First-principles data

| compound | space group | system | theory | result | expt. |
|---|---|---|---|---|---|
| CaIn2Te4 | Cccm | temperature: 300 | Boltzmann equation in r²SCAN+rVV10 | lattice thermal conductivity (κ_xx + κ_yy + κ_zz)/3 at 300 K (r2SCAN, BTE) 0.79 W/m-K; r2SCAN BTE phonon thermal conductivity κ_ph in the direction of poorest heat conduction at 300 K 0.60 W/m-K; lattice thermal conductivity anisotropy ratio κ_max/κ_min at 300 K (BTE, r2SCAN) 1.85 | - |
| Ca3UN4 | Cmmm | temperature: 300 | Boltzmann equation in r²SCAN+rVV10 | lattice thermal conductivity (κ_xx + κ_yy + κ_zz)/3 at 300 K (r2SCAN, BTE) 8.98 W/m-K | - |
| SrNiF6 | R-3 | temperature: 300 | Boltzmann equation in r²SCAN+U | lattice thermal conductivity (κ_xx + κ_yy + κ_zz)/3 at 300 K (r2SCAN, BTE) 2.66 W/m-K | - |
| PbAl2O4 | Ama2 | temperature: 300 | Boltzmann equation in r²SCAN | lattice thermal conductivity (κ_xx + κ_yy + κ_zz)/3 at 300 K (r2SCAN, BTE) 2.36 W/m-K | - |
| Sr2UN3Cl | P63/mmc | temperature: 300 | Boltzmann equation in r²SCAN | lattice thermal conductivity (κ_xx + κ_yy + κ_zz)/3 at 300 K (r2SCAN, BTE) 4.97 W/m-K; lattice thermal conductivity along the least conductive direction at 300 K (r2SCAN) 1.98 W/m-K; κ_L,max/κ_L,min (r2SCAN, 300 K) 3.3; mean relative phonon linewidth at 300 K (r2SCAN) 1.7 %; proportion of κ_L due to wave-like phonon tunnelling at 300 K (Boltzmann equation, r2SCAN) 3 % | - |
| delafossite CuCoO2 | - | temperature: 300 | Boltzmann equation in r²SCAN | lattice thermal conductivity (κ_xx + κ_yy + κ_zz)/3 at 300 K (r2SCAN, BTE) 110.43 W/m-K | - |
| La2S3 | Pnma | - | Boltzmann equation in r²SCAN+rVV10 | lattice thermal conductivity (κ_xx + κ_yy + κ_zz)/3 at 300 K (r2SCAN, BTE) 2.81 W/m-K | La2S3 (phase not stated): thermal conductivity 2.3 W/(m K) (293 K) |
| ZrBrCl | P-3m1 | temperature: 300 | Boltzmann equation in r²SCAN+rVV10 | lattice thermal conductivity (κ_xx + κ_yy + κ_zz)/3 at 300 K (r2SCAN, BTE) 17.20 W/m-K | - |